DFT results

According to r2SCAN+SOC, a (100)-oriented surface of tetragonal Sn₂YZn (P4/nmm) (6.5 Å thick layer) (remark: doubtful: it includes the strain energy of another functional's geometry) has a surface energy of 0.97 J/m2. According to HSE03, Pb(Ga) (3-fold site) in hexagonal Ba₅Ga₅Sn (P-6m2) (1-in-20 replacement) has a density of states within about 0.4 eV of the Fermi level of 0.308 states/eV per atom. According to DFT-r2SCAN, V(Ti)⁰ in hexagonal Ge₂PTi₃Zr₃ (P-62m) (27-atom host supercell) has a mean outward shift of the defect site's first shell of neighbours of -0.018 Å and a largest shift of a host atom of 0.092 Å. According to r2SCAN+SOC, Au(Pt) in orthorhombic Co₂Hf₅Pt (Fmmm) (1-in-4 replacement) has a density of states within about 0.4 eV of the Fermi level of 0.978 states/eV per atom. At the PET-MAD-S 1.6 (machine-learned potential) level, Si substituting for Sb (site 5 of 5) in In2Al6As3Sb5 (R3m) (1 in 15) shows a substitution energy of 1.05 eV. At the DFT-PBEsol level, monoclinic CoFeMn₂Ni₂Pd₂ (P2/m) (remark: doubtful: the cells may be in different spin or electronic states, so their differences needn't come from the stated change) shows an energy of mixing from CoPdMnNi and FePdMnNi in the R-3m structure of -49.41 meV/atom. At the r2SCAN+rVV10 level, Fe(Rh)⁰ in triclinic Fe₄Ni₅Rh₄ (P-1) (26-atom host supercell) shows a density of states within about 0.4 eV of the Fermi level of 0.661 states/eV per atom, a spin polarisation near the Fermi level of -40.85 %, a net spin moment of the cell of 41.01 μB and a largest spin moment on one atom of 3.275 μB. At the MS-PBEl level, S(I) in monoclinic Br₃Cs₅I₂ (C2/m) (1-in-6 replacement) shows a net spin moment of the cell of 0.999 μB and a largest spin moment on one atom of 0.513 μB.